Simulation summary

Tl3AsSeS2 in Cm
functional: r2SCAN+rVV10
a-axis lattice constant: 7.135 Å
lattice parameter b: 10.10 Å
lattice parameter c: 6.007 Å
mass per unit volume: 7.197 g/cm³
average nearest-neighbor distance ⟨d_NN⟩: 2.603 Å
lattice angle β of the conventional cell: 117.6 deg